{"compound": "InGaZnO₄ quenched into the amorphous state at 270 K ps⁻¹", "system": "O atom (of a hydroxyl; neighbours Ga at 1.93 Å (which has 4 O), Zn at 2.00 Å (4 O), Ga at 2.29 Å (5 O); H at 0.968 Å; 0.97 Å from the defect) at interstitial H (charge +1; as a hydroxyl; nearest metals Ga at 2.5 Å, Zn at 2.5 Å, Ga at 2.7 Å, Ga at 3.4 Å and In at 3.4 Å), 1 eV broadening, energy scale calibrated to ZnO's measured peak", "method": "LAK with a full core hole on r²SCAN geometries", "remark": "such values missed their lab check; a learned potential made the glass", "O K-edge XANES onset energy at σ = 0.25 Mb [eV]": 533.53, "O K-edge XAS centroid (528–548 eV) [eV]": 539.39, "O K-edge XAS peak position (1st of 2 peaks) [eV]": 537.1, "energy of the 2nd of 2 peaks in the O K-edge XANES [eV]": 541.8}
{"compound": "amorphous Ga-Zn oxide (Ga:Zn = 5:1)", "system": "O atom (of a hydroxyl; neighbours Ga at 1.95 Å (which has 4 O), Ga at 1.99 Å (5 O); H at 0.977 Å; 0.98 Å from the defect) at interstitial H (charge +1; as a hydroxyl; nearest metals Ga at 2.5 Å, Ga at 2.5 Å, Zn at 2.6 Å, Zn at 2.9 Å and Ga at 3.1 Å), 1 eV broadening, energy scale calibrated to ZnO's measured peak", "method": "r²SCAN with a full core hole", "remark": "such values missed their lab check; a learned potential made the glass", "O K-edge XANES onset energy at σ = 0.25 Mb [eV]": 534.05, "O K-edge XAS centroid (528–548 eV) [eV]": 539.30, "O K-edge XAS peak position (1st of 3 peaks) [eV]": 535.8, "energy of the 2nd of 3 peaks in the O K-edge XANES [eV]": 537.6, "O K-edge XAS peak energy E_peak (3rd of 3) [eV]": 539.0}